DFT results

Mo3B2 in P4/mbm, neutral vacancy on the molybdenum sublattice (12-fold site), 30-atom cell / PBEsol / electronic density of states near the Fermi level (within about 0.4 eV): 0.516 states/eV per atom
TiNbInC in P-6m2 / r2SCAN / electronic density of states near the Fermi level (within about 0.4 eV): 0.369 states/eV per atom